First-principles data

V3Si0.25Sb0.75 (Pm-3n, cubic), configurationally random alloy | DFT-r2SCAN | heat of mixing: 7.1 meV atom⁻¹ | Ω (regular solution model): 0.151 eV per shared site | net magnetic spin moment μ_spin: 0.00 μB/atom | theoretical density: 7.30 g/cm^3 | volume in excess of the Vegard's law prediction: 0.3 %
Sr0.7Ca1.3CuO3 (Immm), random alloy | DFT-r2SCAN | heat of mixing: 14.1 meV atom⁻¹ | Ω (regular solution model): 0.186 eV per shared site | net magnetic spin moment μ_spin: 0.00 μB/atom | theoretical density: 4.74 g/cm^3 | volume in excess of the Vegard's law prediction: 0.2 %
CdGe0.5Si0.5As2 (I-42d, tetragonal), configurationally random alloy | r2SCAN+rVV10 | heat of mixing: 0.8 meV atom⁻¹ | Ω (regular solution model): 0.013 eV per shared site | theoretical density: 5.34 g/cm^3 | volume in excess of the Vegard's law prediction: 0.0 %
La0.75Lu1.25O3 (Ia-3, cubic), configurationally random alloy | DFT-r2SCAN | heat of mixing: 42.3 meV atom⁻¹ | Ω (regular solution model): 0.451 eV per shared site | theoretical density: 7.97 g/cm^3 | volume in excess of the Vegard's law prediction: -0.3 %
In0.889Ga0.111As (F-43m, cubic), configurationally random alloy | r2SCAN+rVV10 | heat of mixing: 6.3 meV atom⁻¹ | Ω (regular solution model): 0.127 eV per shared site | theoretical density: 5.59 g/cm^3 | volume in excess of the Vegard's law prediction: 0.0 %
Bi0.5Eu0.5VO4 (I41/amd), random alloy | DFT-r2SCAN | heat of mixing: 0.7 meV atom⁻¹ | Ω (regular solution model): 0.017 eV per shared site | net magnetic spin moment μ_spin: 0.50 μB/atom | theoretical density: 5.79 g/cm^3 | volume in excess of the Vegard's law prediction: 0.0 %
Ga0.636Al0.364As (F-43m, cubic), configurationally random alloy | DFT-r2SCAN | heat of mixing: 3.1 meV atom⁻¹ | Ω (regular solution model): 0.026 eV per shared site | theoretical density: 4.70 g/cm^3 | volume in excess of the Vegard's law prediction: 0.0 %
ZnGeAs1.5P0.5 (I-42d), random alloy | DFT-r2SCAN | heat of mixing: 4.3 meV atom⁻¹ | Ω (regular solution model): 0.046 eV per shared site | theoretical density: 5.05 g/cm^3 | volume in excess of the Vegard's law prediction: -0.1 %
Nb0.5Au0.5 (Im-3m, cubic), configurationally random alloy | DFT-r2SCAN (remark: The cell didn't keep the structure that is given, since its atoms lie 0.33 Å (rms) from their sites and it was strained by 9%, so its values are those of a distorted form) | heat of mixing: -45.9 meV atom⁻¹ | Ω (regular solution model): -0.183 eV per shared site | theoretical density: 13.6 g/cm^3 | volume in excess of the Vegard's law prediction: 0.6 %
BiV0.5As0.5O4 (I41/a, tetragonal), configurationally random alloy | DFT-r2SCAN | heat of mixing: -1.3 meV atom⁻¹ | Ω (regular solution model): -0.030 eV per shared site | theoretical density: 7.33 g/cm^3 | volume in excess of the Vegard's law prediction: 0.0 %
Ba2LaRu0.75Bi0.25O6 (P-1), random alloy | DFT-r2SCAN | heat of mixing: 4.4 meV atom⁻¹ | Ω (regular solution model): 0.232 eV per shared site | theoretical density: 6.62 g/cm^3 | volume in excess of the Vegard's law prediction: -0.1 %
CdTe0.743Se0.257 (F-43m, cubic), configurationally random alloy | r2SCAN+rVV10 | heat of mixing: 7.5 meV atom⁻¹ | Ω (regular solution model): 0.079 eV per shared site | theoretical density: 5.74 g/cm^3 | volume in excess of the Vegard's law prediction: -0.2 %
La0.25Sr0.75Rh2Ge2 (I4/mmm, tetragonal), configurationally random alloy | DFT-r2SCAN | heat of mixing: 3.0 meV atom⁻¹ | Ω (regular solution model): 0.080 eV per shared site | theoretical density: 7.91 g/cm^3 | volume in excess of the Vegard's law prediction: -0.1 %
GdV0.25Ga0.75O3 (Pnma), random alloy | r2SCAN+U | heat of mixing: 1.5 meV atom⁻¹ | Ω (regular solution model): 0.039 eV per shared site | net magnetic spin moment μ_spin: 1.30 μB/atom | theoretical density: 7.94 g/cm^3 | volume in excess of the Vegard's law prediction: 0.0 %
AgInTe1.25S0.75 (I-42d, tetragonal), configurationally random alloy | r2SCAN+rVV10 | heat of mixing: 22.0 meV atom⁻¹ | Ω (regular solution model): 0.188 eV per shared site | theoretical density: 5.70 g/cm^3 | volume in excess of the Vegard's law prediction: -0.7 %
W0.25Mo0.75 (Im-3m, cubic), configurationally random alloy | DFT-r2SCAN | heat of mixing: -0.6 meV atom⁻¹ | Ω (regular solution model): -0.003 eV per shared site | theoretical density: 12.46 g/cm^3 | volume in excess of the Vegard's law prediction: 0.0 %